HSE06, on r²SCAN's cells run on ScAl3C3 (#62) finished: volume deformation potential aV of the HSE06 gap = 0.79 eV, HSE06 bandgap pressure coefficient dE_g/dP = -4.5 meV per GPa